Computed values

When the gas-phase dissociative ionization e⁻ + GaH(NMe2) → GaH + NMe2⁺ (rearranged) + 2 e⁻ is calculated with B2GP-PLYP-D3(BJ)//ωB97X-D3(BJ) (remark: not checked against measurements), the 0 K thermochemical limit for the reaction is 7.47 eV. When a C atom (in C2H3O2; bonded to 2 O and C) of reacted acetic acid (split into C2H3O2 (on Si) and H (on N)) on a-Si₃N₄ terminated by F (4.3 nm⁻²) and NH (4.3 nm⁻²) (at a coverage of 0.86/nm²) is calculated with HSE06 ΔSCF on r2SCAN+rVV10 geometries (remark: its lab check passed, but had no case like this; one small patch, and a learned potential made the glass; the surface is metastable, as it has a lower form; other products may be lower; less sure, as electrons probably drifted into a level that the hole pulls down), the binding energy Eb of the carbon 1s level with respect to the vacuum level of the surface without adsorbates (calibrated to one measured line) is 294.30 eV. When H_i at the mixed-type threading dislocation (b = a+c) in aluminum nitride [P6₃mc, #186] (b = (1/3)⟨11-23⟩, u = [0001], gliding on (11̄00), lowest-energy core of those found, linear defect density 1/(10.0 Å)) is calculated with DFT (r2SCAN) (remark: this method missed its lab check in Si; may not be converged with the cell's size), the defect–dislocation binding energy for q = +1, positive for attraction is 2.26 eV, the defect–dislocation binding energy for q = 0, positive for attraction is 2.89 eV and the defect–dislocation binding energy for q = -1, positive for attraction is 2.14 eV. When the reaction CHCHN* → C2H2* + N* on Co/Si-terminated CoSi2(110) is calculated with r2SCAN+rVV10//rev-vdW-DF2 (remark: the same calculation in rev-vdW-DF2 missed its lab check), the intrinsic activation energy of the surface step, from the adsorbed reactant is 1.36 eV. When the reaction Ge-O-H* + SiH3(NiPr2) → Ge-O-SiH3* + HNiPr2 (next cycle's ligand exchange; following O-H* + GeCl4 → O-GeCl3* + HCl and then O-GeCl3* + H2O → O-GeCl2(OH)* + HCl and then O-GeCl2(OH)* + H2O → O-GeCl(OH)2* + HCl and then O-GeCl(OH)2* + H2O → O-Ge(OH)3* + HCl; the grafted Ge is bonded to one O of the surface) on α-cristobalite SiO₂(101) with a single-silanol surface concentration of 4.9 × 10¹⁴ cm⁻² (1.63 nm² surface cell) is calculated with r2SCAN+rVV10, the post-step minus pre-step surface dipole moment per cell (outward positive, any released gas excluded) is 0.07 e Å. We ran ωB97X-D3(BJ) on the reaction of gaseous SiH(N(CH₃)₂)3 with BH₃ to give SiH₂(N(CH₃)₂)2 and BH₂N(CH₃)₂ and found that its entropy change of the reaction at 298 K and 1 bar is 23.2 J/(mol K) and its zero-point vibrational energy contribution to the heat of reaction is 10.7 kJ/mol. When monolayer HfS2 on a polar monolayer of CuBiP2S6 (√3×√3 on 1×1 cells, rotated by 30°, the polar layer strained to fit, the polar layer's dipole towards HfS2, which lies on its side with the Cu) is calculated with optB86b-vdW (remark: not checked against measurements), the d_int (distance between the layers' facing atomic planes) is 3.030 Å and the electrostatic potential jump across the slab, top minus bottom vacuum is 0.265 V. When the elementary step N₂H₄* ⟶ NH₂NH* + H* on a Ru(0001) surface precovered with trimethylenemethane, C(CH2)3, at 2.9 nm⁻² (1.02 nm² cell, tmm: trimethylenemethane) is calculated with RPBE//rev-vdW-DF2 (remark: the reactant is unbound in this method, so this means little), the intrinsic activation energy of the surface step, from the adsorbed reactant is 0.80 eV. When a single Cu adatom on bare Si(100), with buckled dimers (p(2×2)) is calculated with r2SCAN+rVV10 (remark: this method missed its lab check on metal adatoms; may depend on the cell and k-mesh; one such structure, met by chance), the ΔE_ads relative to the free atom, after incorporation into or rearrangement of the surface is -3.735 eV. When an O atom (neighbours Zn at 1.83 Å (which has 3 O), Zn at 1.96 Å (4 O), Zn at 2.02 Å (4 O), In at 2.40 Å (6 O); 2.82 Å from the defect) at an O vacancy (charge +2; the missing O was bonded to 1 Ga and 3 Zn; nearest metals Zn at 2.2 Å, Ga at 2.2 Å, Zn at 2.2 Å, Zn at 2.6 Å and Ga at 3.2 Å) in amorphous 2:1:3 indium-gallium-zinc oxide (broadening = 1 eV, energy calibrated to expt. ZnO peak) is calculated with r2SCAN with half a core hole (remark: not checked against measurements; a learned potential made the glass; includes a lasting rearrangement of the glass), the peak absorption cross section at the oxygen K edge (1st peak out of 4) is 1.00 Mb, the absolute height of the 2nd of 4 peaks in the oxygen K-edge absorption spectrum is 1.03 Mb, the maximum cross-section of the 3rd of 4 peaks in the O K-edge absorption spectrum is 0.67 Mb and the cross section at the 4th of 4 maxima in the O K-edge XANES is 0.52 Mb. We ran rev-vdW-DF2//r2SCAN+rVV10 on the reaction 1/2 I2(g) → I(surface) on I/Rh(111) with 5.4 I atoms nm⁻² adsorbed on the originally clean surface (surface unit cell of 0.75 nm²) (remark: r2SCAN+rVV10 missed its lab check; r2SCAN+rVV10's magnetism here may be an artefact) and found that its mean ΔE_rxn from zero up to this coverage is -2.16 eV and its interval-averaged reaction energy (coverage from 4.0/nm² to the current coverage) is -2.05 eV. We ran RPBE on r2SCAN geometries on Co migration by the vacancy mechanism in NbSi2 [P6222] (on Nb's site, paired with a vacancy of Nb) (remark: the same calculation in r2SCAN missed its lab check; an upper bound) and found that its activation energy for diffusion with a frozen-in vacancy concentration is 4.21 eV. We ran harmonic transition-state theory on optB88-vdW//rev-vdW-DF2 on MoCl₅* + SiH₃* → MoCl₄* + SiH₃Cl* on Mo₅Si₃(110) (Si termination) (remark: the same calculation in rev-vdW-DF2 missed its lab check on barriers; a bond is so stretched that an adsorbate may be little more than its pieces; a much lower path may exist; only an estimate, as no saddle converged; further bonds break past the saddle) and found that its log10 kb (s⁻¹ per site, unit coverages) at 300 °C is -9.9. We ran HSE06 ΔSCF on r2SCAN+rVV10 geometries on a surface Ge atom (bonded to 3 Ge, and to Hf of the adsorbate; 0.2 Å below the adsorbate-free surface's top heavy atom; one of 2 alike) beside intact adsorbed Hf(NMe2)4 on bare Ge(100) p(2×2) surface with tilted dimers (at a coverage of 0.78/nm²) (remark: its lab check passed, but had no case like this; a 3p hole stands in for the 3d one) and found that its binding energy Eb of the germanium 3d5/2 level with respect to the vacuum level of the surface without adsorbates (calibrated to one measured line) is 33.28 eV and its XPS chemical shift of Ge 3d5/2 from the substrate component is -0.55 eV. When an O atom (bonded to 4 Zn; 2.84 Å from the defect) at an O vacancy with one H 2.2 Å away (charge -1; as H on metal; the missing O was bonded to 1 In and 3 Zn; the metals nearest to the vacant site are Zn at 1.6 Å, In at 1.9 Å, Zn at 2.1 Å, Zn at 2.2 Å and Zn at 3.2 Å) in amorphous In-Zn oxide (In:Zn = 1:3) is calculated with DFT (r2SCAN) (remark: not checked against measurements; a learned potential made the glass; the structure isn't a minimum in HSE06; it may ionize in a larger cell; metals trap two of the electrons, and in HSE06 such forms are almost never as stable as charge +1; without the cell's charged background, about 0.2 eV higher per unit of positive charge; with the core hole its sign may differ), the initial-state chemical shift of the O 1s binding energy from its mean in the defect-free film is -0.64 eV and the initial-state contribution to the O 1s binding energy shift, referenced to the same atom with no defect present is -0.17 eV. When a surface Al atom (bonded to 6 Ru and 3 Al, and to 2 C of the adsorbate; 0.2 Å below the adsorbate-free surface's top heavy atom) beside intact adsorbed RuCp2 on pristine RuAl (110) facet (at a coverage of 1.00/nm²) is calculated with r2SCAN+rVV10 (remark: partly dissociated, with a bond stretched by over 18%; at best metastable, as a reacted form is lower), the min. Al-Ru bond distance is 2.43 Å, the longest Al–Ru bond length is 2.58 Å, the shortest Al–Al bond length is 2.84 Å, the maximum Al–Al bond length is 2.92 Å, the shortest Al–C bond length to the adsorbate is 2.19 Å and the Al-C bond length to adsorbate (max) is 2.20 Å. When a substitutional vanadium impurity at the zirconium site in monoclinic zirconia [P2₁/c, #14] (charge -2, spin 3/2, about C1 symmetry, nucleus: V with 6 O at 2.05 to 2.30 Å, part of the defect and with the most spin) is calculated with DD-PBE0 on HSE06 geometries (remark: not checked against measurements), the CQ(⁵¹V) is 1.11 MHz. We ran r2SCAN+rVV10 on the reaction Zn-O + CH3OH → Zn-OCH3 + H-O of one molecule with one Zn-O bond in Zn₂SiO₄ in the amorphous state (at one 2.05 Å bond picked for a low transition state and for a low product, with the attacked Zn bonded to 4 O, and the leaving O to 1 Si and 2 Zn at angles of 121° and 122° to the bond, in the product) (remark: a learned potential made the glass; other bonds change too) and found that its d(Zn–O) between the attacked and leaving atoms is 3.01 Å, its distance between the attacked Zn and the O of the molecule is 1.97 Å, its O(molecule)–H(transferred) distance is 2.24 Å and its O(leaving)–H(transferred) distance is 0.98 Å. We ran optB86b-vdW on r2SCAN geometries on Zn migration by the interstitial mechanism in NbB2 [P6/mmm] (remark: not checked against measurements) and found that its migration energy for three-dimensional diffusion is 3.26 eV, its dissolution energy of Zn at the rate-limiting saddle point (reference: bulk zinc) is 10.61 eV, its true interstitial energy above the ground-state configuration on a host lattice site is 3.11 eV and its activation energy for migration as a true interstitial, with no stop on a host atom's site is 0.14 eV. We ran binary-encounter-Bethe (BEB) theory on Hartree-Fock orbitals with an ωB97M-V threshold on gaseous Co(C2H4)2 (name: bis(ethylene)cobalt) (remark: not checked against measurements; its ionization threshold is unsure; spin-contaminated) and found that its electron-impact TICS at 8 eV is 0.167 Å², its electron-impact TICS at 10 eV is 0.753 Å², its electron-impact TICS at 12 eV is 1.46 Å², its electron-impact TICS at 15 eV is 2.76 Å² and its electron-impact TICS at 20 eV is 5.39 Å². We ran detailed balance with unit sticking on rev-vdW-DF2 on Al(C2H5)2Cl adsorbed on Al-terminated NiAl(100) (remark: this method missed its lab check on binding energies; some starts fell apart, so it may be short-lived) and found that its log10 k_des (s⁻¹) at 200 °C is -3.9, its log10 k_des (s⁻¹) at 300 °C is -0.2 and its log10 k_des (s⁻¹) at 400 °C is 2.4. We ran ωB97M-V//ωB97X-D3(BJ) on the gas-phase dissociation TiCl3(Me-amd)⁻ → TiCl2(Me-amd) + Cl⁻ (Me-amd: N,N'-dimethylacetamidinato) (remark: not checked against measurements) and found that its ΔE of dissociation at 0 K is 1.93 eV. When the aqueous conversion of [Co(NO3)3(H2O)3]⁻ (octahedral, quartet, ligand bound by 3 O) to [Co(NO3)3(H2O)2]⁻ (capped trigonal prismatic, quartet, ligand bound by 5 O) (balanced by liquid water; ligand, in any protonation state: nitrate) is calculated with LC-ωPBE-D3(BJ)/SMD//B3LYP-D4 with no outer waters (remark: not checked against measurements), the ΔG° at 25 °C is -2.0 kJ/mol. We ran PBE0-D3(BJ)//ωB97X-D3(BJ) on the product complex (PC) for the ligand exchange RuCl₄(g) + AlI₃(g) → RuCl₃I(g) + AlClI₂(g) (spin singlet) (remark: not checked against measurements; a ground state's spin is unsure; spin-contaminated) and found that its ΔH(298 K) relative to separated reactants is -139.7 kJ/mol.